DFT results

bare Ir(111), etch step HBr(g) → Br (on 3 Ir) + H (on 1 Ir) (HBr breaking its H-Br bond), 1.02 nm² cell
functional: r2SCAN+rVV10
remark: not checked against measurements
ΔE of the same dissociation (separated reactants → most stable product found, not necessarily bonded as written): -1.98 eV

CH3NHCH2(a) → CH3NHCH(a) + H(a) on CoSi2(110)-Co/Si
functional: RPBE//rev-vdW-DF2
remark: not checked against measurements
ΔrE for separately adsorbed species: 0.34 eV

the reaction AlH3(N(CH3)3)* → AlH2(N(CH3)3)* + H* on Al/Sc-terminated Al3Sc(111) precovered with 2.5 Me-amd per nm², 2.03 nm² cell, Me-amd: N,N'-dimethylacetamidinate
functional: harmonic transition-state theory on optB88-vdW//rev-vdW-DF2
remark: the same calculation in rev-vdW-DF2 missed its lab check on clean surfaces' barriers; the layer rearranges into a higher form than its reference, and a lower one may exist; may be too fast, as any rise to the separated fragments isn't counted
log₁₀ of the reaction probability per gas-surface collision at 300 °C, without blocking by the layer: 0.0

Pca2₁ Hf0.5Zr0.5O2 with 12.5% Pr on cation sites, compensated by vacancies on 3.12% of O sites, σ = 0, single SQS configuration, Hf14Zr14Pr4O62
functional: r2SCAN+rVV10
remark: not checked against measurements
Hill average of the bulk modulus, KH: 197 GPa
Hill average of the shear modulus, μH: 86 GPa

amorphous In-Ga-Zn oxide (In:Ga:Zn = 4:1:1), O atom (bonded to 4 In; 3.93 Å from the defect) at an O vacancy holding two H (charge 0; as two H on metals; the missing O was bonded to 3 In and 1 Zn; nearest metals In at 2.2 Å, Zn at 2.2 Å, In at 2.3 Å, In at 2.5 Å and Ga at 3.2 Å)
functional: DFT-r2SCAN
remark: not checked against measurements; a learned potential made the glass; with the core hole its sign may differ
O 1s BE shift (initial state only) vs. mean O BE of the defect-free film: 0.16 eV
initial-state contribution to the O 1s binding energy shift, referenced to the same atom with no defect present: 0.02 eV

the product complex of the gas-phase ligand exchange Rh(hfac)(CO)2 + Al(CH3)2Cl → RhCl(CO)2 + Al(hfac)(CH3)2, singlet; hfac: hexafluoroacetylacetonate
functional: PW6B95-D3(BJ)//ωB97X-D3(BJ)
remark: not checked against measurements
H(298 K) − ΣH(free reactants, 298 K): -138.0 kJ/mol

bare Ta(110) surface, ordered monolayer of the phosphonic acid C12H11O3P (R-PO(OH)2 → RPO3H* + ½ H2, R = biphenyl-4-yl), 2-molecule cell, 4.35 molecules/nm²
functional: rev-vdW-DF2
remark: not checked against measurements
grafting energy per molecule from the vapour onto the ungrafted surface (favourable when negative): -3.54 eV
reaction energy per unit area relative to the uncoated surface and gas-phase molecules (negative = favorable): -15.4 eV/nm²
work function of the unfunctionalized surface: 4.98 eV

In2O3(001) (bixbyite, Ia-3) with an amorphous Al2O3 overlayer, Al atom (bonded to 4 O at 1.75 to 1.84 Å; 1.9 Å from the defect's centre; 0.9 Å into the amorphous Al2O3 from the interface) at an O vacancy (charge 0; 0.1 Å into the amorphous Al2O3 from the interface) in a stack
functional: PBEsol ΔSCF on HSE06 geometries
remark: atoms' shifts narrowly missed their lab check; one small model of the interface; includes a wider rearrangement of the stack; the frozen core made Al's shifts 12% off in test molecules
Al 2p core-level shift with respect to the mean binding energy in the interior of a-Al2O3 without the defect: -0.17 eV
Al 2p core-level shift in the initial-state approximation, relative to the average for atoms inside the amorphous Al2O3 in the absence of the defect: 0.04 eV
final-state relaxation component of the aluminum 2p photoemission shift from the average line inside the amorphous Al2O3 before the defect is introduced: -0.21 eV

substrate-free ZrO2 film 6 cation layers thick, cut parallel to the (101) plane of the tetragonal P42/nmc crystal, indexed to 3.6 Å × 3.6 Å × 5.2 Å, 2 H2O adsorbed on either face, 2 La for Zr with 1 O vacancy per 45 Å² of cell area, dopants mid-slab
functional: r2SCAN+rVV10
remark: not checked against measurements
layer-resolved mean bond-vector change on doping, cation layer 1 from either surface, face-averaged: 0.15 Å
layer-resolved mean bond-vector change on doping, cation layer 2 from either surface, face-averaged: 0.18 Å
layer-resolved mean bond-vector change on doping, cation layer 3 from either surface, face-averaged: 0.39 Å

a-InGaZnO4 (cooling rate 3 K/ps), Zn atom (with a share of the trapped electrons; neighbours O at 2.06 and 2.08 Å; nearest metal Zn at 2.53 Å; 1.34 Å from the defect) at an O vacancy with one H 3.4 Å away (charge -1; as H on metal; the missing O was bonded to 2 Ga and 2 Zn; the metals nearest to the vacant site are Zn at 1.3 Å, Zn at 1.6 Å, Ga at 2.3 Å, In at 2.8 Å and Ga at 3.2 Å)
functional: DFT-r2SCAN
remark: not checked against measurements; a learned potential made the glass; it may ionize in a larger cell; metals trap two of the electrons, and in HSE06 such forms are almost never as stable as charge +1; without the cell's charged background, about 0.2 eV higher per unit of positive charge; with the core hole its sign may differ
Zn 1s BE shift (initial state only) vs. mean Zn BE of the defect-free film: 0.76 eV
initial-state contribution to the Zn 1s binding energy shift, referenced to the same atom with no defect present: 0.48 eV

one Kr atom on free-standing monolayer h-BN with a triangular 16-atom hole (ten B and six N) whose 12 rim atoms are replaced by O, in the vdW physisorption well on the side called upper, the two sides of the relaxed defect not being equivalent
functional: HSE06-D3(BJ) on r2SCAN+rVV10 geometries
theoretical Γ-point energy gap Eg in a supercell with 112 sheet atoms: 6.04 eV

m-HfO2, In_Hf–Ta_Hf, charge +1, spin 1/2, about C1 symmetry, nucleus: Hf with 7 O at 2.03 to 2.20 Å, 2.14 Å from the atom with the most spin
functional: DFT-HSE06
spin-up minus spin-down electron count in the atom's Voronoi cell: -0.014 electrons
PAW-sphere s spin population of the atom: -0.001 electrons
PAW-sphere p spin population of the atom: -0.001 electrons
d-projected spin magnetization within the atom's PAW sphere: -0.014 electrons

α-cristobalite SiO2(101) slab bearing 4.9 single silanols (≡Si-OH) per square nanometer of surface, band of the skeletal bend at CH bonded to two C and Hf (mixed with the skeletal bend at Hf bonded to 11 C and O; the highest in wavenumber of 3 such; 2 modes per cell) at the reacting site after the step O-H* + Hf(MeCp)2Me(OMe) → O-Hf(MeCp)2Me* + MeOH, 1.6 nm² per periodic cell
functional: rev-vdW-DF2
remark: such values missed their lab check in r2SCAN+rVV10; the product may have lower forms
ω_harm (intensity-weighted mean): 844 cm⁻¹

amorphous gallium zinc oxide with an atomic Ga:Zn ratio of 1:1, O atom (bonded to 2 Ga and 1 Zn; 2.96 Å from the defect) at interstitial H (charge +1; as a hydroxyl; nearest metals Ga at 2.4 Å, Zn at 2.6 Å, Ga at 3.2 Å, Zn at 3.4 Å and Zn at 3.6 Å)
functional: DFT-r2SCAN
remark: not checked against measurements; a learned potential made the glass; includes a lasting rearrangement of the glass; without the cell's charged background, about 0.2 eV higher per unit of positive charge; with the core hole its sign may differ
O 1s BE shift (initial state only) vs. mean O BE of the defect-free film: 0.16 eV
initial-state contribution to the O 1s binding energy shift, referenced to the same atom with no defect present: 0.07 eV

amorphous Ga2O3 with one added Mo atom, in charge state +5, EF = (E_VBM + E_CBM)/2, averaged over the most favourable site per cell
functional: DD-PBE0 on r2SCAN geometries
remark: not checked against measurements; a learned potential made the glass; charge or spin leaves the guest in some cells; an electronic state is unsure; this method may prefer other sites
formation energy with μ_Mo set to the energy of an isolated Mo atom: -8.90 eV

hydroxylated α-Al2O3(0001), with 15.3 bridging OH per nm², reaction O-H* + Si(NCO)4 → O-Si(NCO)3* + HNCO (first ligand exchange), 1.37 nm² cell
functional: RPBE//r2SCAN+rVV10
remark: r2SCAN+rVV10 missed its lab check on barriers
activation barrier (largest energy increase from a minimum to a saddle): 0.97 eV
relative energy of the TS (separated reactants = 0): 1.30 eV
Eb,rev (largest rise from a minimum to a transition state): 0.88 eV
overall barrier Eb (biggest climb from any state to a downstream state, up to and including desorption): 1.30 eV

Si(100)-(2×1) with the dangling bond of every dimer atom saturated by one Cl, C atom (in CH2; bonded to 2 H, and to 2 Si of the surface) of reacted CH2 (inserted into a surface Si-Si bond), 0.85 nm⁻² coverage
functional: r2SCAN on r2SCAN+rVV10 geometries
remark: other products may be lower
net Bader charge of the carbon atom in the ground state: -1.33 e
q_Bader(C) with the core hole (hole charge included): -1.69 e
extra electrons in the adsorbate's Bader volumes with the core hole relative to the ground state (overestimate of charge transfer): 0.47

Si diffusion along the Σ13 (431)[-111] STGB in bcc Mo
functional: RPBE
remark: the same calculation in r2SCAN missed its lab check
relative energy of substitutional Si, referenced to the most stable Si state there: 0.00 eV
energy of the Si_Mo–v_Mo pair above the most favourable Si configuration there: 1.40 eV
interstitial or interstitialcy Si defect energy, with the most stable Si state there as zero: 0.94 eV

reaction Si3H8* → SiH3SiH2* + SiH3* on Si-terminated TaSi2(10-12) precovered with 7.9 CH3 per nm², slab cell with a surface area of 1.53 nm²
functional: harmonic transition-state theory on optB88-vdW//rev-vdW-DF2
remark: the same calculation in rev-vdW-DF2 missed its lab check on clean surfaces' barriers; the surface itself rearranges; the layer rearranges into a higher form than its reference, and a lower one may exist; an adsorbed state may be short-lived; the layer has a lower arrangement that the search missed; counts from the reactant's rearranged layer; the top may be too high, as its layer is in a higher form than the reactant's; further bonds break past the saddle
log10 of the reverse rate constant in s⁻¹ at 300 °C, per site at unit coverages: -3.0

bare Al(111), ordered monolayer of the alkyne C12H5F17 (R-C≡CH → RCC* + ½ H2, R = 1H,1H,2H,2H-perfluorodecyl)
functional: rev-vdW-DF2
remark: not checked against measurements; a thicker slab binds a little more weakly; a small difference, which magnifies errors
reaction energy ΔEr per molecule inserted into the monolayer (from 2.42 to 2.90 molecules/nm², negative if downhill): -1.1 eV
reaction energy ΔEr per molecule inserted into the monolayer (from 2.90 to 3.63 molecules/nm², negative if downhill): -0.9 eV

the reaction H2O* + I* → HI* + OH* on Pt(111)
functional: optB88-vdW//rev-vdW-DF2
remark: the same calculation in rev-vdW-DF2 missed its lab check; probably too high; no saddle, and the path may rise further; the top lies below the separated reactants or products
barrier along the proposed path, relative to the separately adsorbed reactants: 2.07 eV

a bilayer of WSiGeN4 (N-Si-N-W-N-Ge-N from the bottom) on WSiGeN4 (N-Ge-N-W-N-Si-N from the bottom) in AbBcBbA BaAcAaB stacking, sites lettered from the bottom, anions in capitals
functional: optB86b-vdW
remark: not checked against measurements
distance from the top atomic plane of the lower layer to the bottom atomic plane of the upper layer: 2.849 Å
frequency of the shearing vibration between rigid layers: 21.3 cm⁻¹
LB mode frequency (rigid-layer approximation): 27.4 cm⁻¹

(0001) surface of β-Si3N4 bearing 6.0 NH2 and 6.0 NH per square nanometer, band of the symmetric N-C stretch of CH3 bonded to N (2 modes per cell) at the reacting site after the step N-H* + HfCp(NMe2)3 → N-Hf(C5H5)(NMe2)2* + HNMe2, 1.5 nm² per periodic cell
functional: DFT-PBEsol
remark: not checked against measurements; the product may have lower forms
infrared intensity per cell for polarization perpendicular to the surface: 11 km/mol

amorphous In-Ga-Zn oxide (In:Ga:Zn = 1:4:1), O atom (bonded to 1 In and 2 Ga; 2.69 Å from the defect) at an O vacancy holding one H (charge +1; as H on metal; the missing O was bonded to 3 Ga; nearest metals Ga at 1.8 Å, Ga at 2.0 Å, Ga at 2.5 Å, Ga at 3.4 Å and In at 3.6 Å)
functional: HSE06 on r2SCAN geometries
remark: such values missed their lab check; a learned potential made the glass
¹⁷O NMR quadrupolar coupling parameter C_Q: 5.14 MHz

MgO (Fm-3m), Os on Mg's site, charge +1, spin 1/2, about D4h symmetry, nucleus: Os with 6 O at 2.07 to 2.14 Å, part of the defect and with the most spin
functional: DFT-HSE06
remark: transition-metal guests' couplings missed their lab check; much of the isotropic part may be the PAW potential's error; the PAW potential made test molecules' isotropic parts too large; the orbital term is left out, and may be large; the isotropic part lacks core polarization; in a test radical the isotropic part was over 25% off the all-electron value
isotropic part of the ¹⁸⁹Os hyperfine tensor: -338 MHz

Zr2Al2O7 in non-crystalline form, one N2 molecule, guest in the most stable position of one cell, its centre 2.17 Å from the nearest atom of the empty glass, nearest guest–host pair N–Zr at 2.47 Å
functional: r2SCAN+rVV10
remark: not checked against measurements; a learned potential made the glass; bonds of the glass change; for the intact gas, which may also react with the glass
E_sol (vs. free gas, < 0 if bound): 1.08 eV
ZPE correction to the solution energy: 0.08 eV

hexagonal MoC (P-6m2, no. 187), vacancy-assisted Ge migration, substitutional on the C site, paired with V_C
functional: optB86b-vdW on r2SCAN geometries
remark: the same calculation in r2SCAN missed its lab check
activation energy for diffusion with a frozen-in vacancy concentration: 2.50 eV

h-BN-like bulk GaN (layers kept flat) with 18.8% of the cations replaced by Mg and 6.25% of the N atoms removed for charge compensation, σ = 0, single SQS configuration, Ga39Mg9N45
functional: DFT (LDA)
remark: not checked against measurements; a structure has almost no gap, so the k-mesh may be too coarse
energy relative to the wurtzite phase: 311.9 meV per formula unit

solid Sn3(Me)6S3, molecular P43212 phase with a 4-formula-unit primitive cell
functional: r2SCAN+rVV10//rev-vdW-DF2
remark: the same calculation in rev-vdW-DF2 missed its lab check on differences between like compounds; melting and decomposition are ignored
log₁₀[p_vap(25 °C)/Pa]: -3.1
log₁₀[p_vap(75 °C)/Pa]: -0.1
log₁₀[p_vap(125 °C)/Pa]: 2.1
log₁₀[p_vap(175 °C)/Pa]: 3.7
sublimation temperature at 1 Torr vapor pressure: 400 K

adsorbed Na monomer on clean W2N(001) in the tetragonal β-Mo2N-type phase
functional: transition-state theory on rev-vdW-DF2
remark: the same calculation in r2SCAN+rVV10 missed its lab check on barriers; the surface is metastable, as it has a lower form
rate constant k_hop(25 °C) per path, easiest direction: 9.9e+09 s⁻¹
rate constant k_hop(100 °C) per path, easiest direction: 2.9e+10 s⁻¹
rate constant k_hop(250 °C) per path, easiest direction: 1e+11 s⁻¹

HCHO* dissociation to HCO* + H* on F/Rh(111) with 11.9 F atoms/nm², slab cell with a surface area of 1.01 nm²
functional: harmonic transition-state theory on RPBE//rev-vdW-DF2
remark: the barrier may be too high, as the path starts above the reactants' lowest state; only an estimate, as no saddle converged
log10 of the forward rate constant in s⁻¹ at 200 °C: -2.7
log10 of the forward rate constant in s⁻¹ at 300 °C: 0.1
log10 of the forward rate constant in s⁻¹ at 400 °C: 2.1

Ni at the fcc Cu Σ9 (114)[1-10] symmetric tilt GB, one segregated atom for every 1.08 nm² of boundary
functional: DFT-r2SCAN
remark: only its sign was checked against measurements
Rice-Wang change in cleavage work per impurity atom (negative when embrittling), impurity at its minimum-energy site on either cleaved surface: 0.06 eV
segregation-induced change in ideal work of fracture per unit area, solute at its most stable site on either fracture surface: 0.01 J/m^2